Calculated properties

With r²SCAN+D3(BJ), we obtain for V₄AuAlB₂ [Amm2] a calculated energy gap of 0.00 eV. Calculations on Mg₂CdS₃ [Fdd2] with PBEsol yield a calculated energy gap of 2.43 eV. With r2SCAN, we obtain for the (110) surface of Hf3MoRu2 [P4/mmm] (6.8 Å film) a calculated energy gap of 0.00 eV. With HSE06, we obtain for the (010) facet of Sc₄BBr₃Cl₂ [C2/m] (5.4 Å thick film) a calculated energy gap of 0.00 eV. With r2SCAN, we obtain for GaNbO₄ [Pnc2] a calculated energy gap of 3.58 eV. Calculations on Ni₃AgCu₄ [Pmm2] with LDA yield a calculated energy gap of 0.00 eV. With HISS, we obtain for the (110) facet of AuAg₅ [P4/mmm] (4.1 Å thick film) a calculated energy gap of 0.00 eV. With HSE06, we obtain for a thin film exposing the (001) face of BaSr (~10 Å thick, outermost Sr replaced by Eu) a calculated energy gap of 0.00 eV. Calculations on a thin film exposing the (001) face of Ta₃Mo (slab thickness ca. 11 Å, Miller indices {332} in the underlying cubic lattice, Hf substitution at the outermost Ta positions) with HISS yield a calculated energy gap of 0.00 eV. With PBEsol, we obtain for the (112̄0) facet of Au₂SnBi [P6̄m2] (4.5 Å thick film) a calculated energy gap of 0.00 eV. With HSE06, we obtain for the (001) facet of ZrP₂O₇ [Pnnm] (10.9 Å thick film) a calculated energy gap of 4.46 eV. With HSE06, we obtain for Au2ZnSiSe4 [Pmn21] a calculated energy gap of 1.82 eV. With HSE06, we obtain for the (100) facet of NaBGeO₄ [I4̄] (12.1 Å thick film) a calculated energy gap of 3.99 eV. Calculations on MgNi₂In [P6₃/mmc] with HSE06 yield a calculated energy gap of 0.00 eV. With HSE06, we obtain for the (112̄0) facet of NaLuSe₂ [R3̄m] (4.0 Å thick film) a calculated energy gap of 3.47 eV. With HSE06, we obtain for BaSr4Ca [P4/mmm] a calculated energy gap of 0.00 eV. With PBEsol, we obtain for Zn₄SSePo₂ [I4̄2m] (remark: doubtful: the gap is so narrow that the bands may be crossed or inverted) a calculated energy gap of 0.06 eV. With HSE06, we obtain for Hf2CSe [R3m] a calculated energy gap of 0.00 eV. With HSE06, we obtain for a sheet of La2GeI2 [R-3m] (1 layer) a calculated energy gap of 0.74 eV. Calculations on the (001) facet of PtSn₂ [P2₁/c] (12.0 Å thick film) with HSE06 yield a calculated energy gap of 0.00 eV. Calculations on CoCrO₄ [Cmcm] with HSE12s yield a calculated energy gap of 3.18 eV. With HSE06, we obtain for Ca2Sb2O7 [Imma] a calculated energy gap of 3.73 eV. Measurements on it find a band gap of 3.9 eV (weberite). Calculations on the (001) facet of NaIBr₃ [P1̄] (16.1 Å thick film) with PBEsol yield a calculated energy gap of 1.66 eV. With PBEsol+D3(BJ), we obtain for a (100) film of AuIn8Bi2 (about 8 Å thick (on the ordered crystal's own axes), with Sn for the outermost In) a calculated energy gap of 0.00 eV.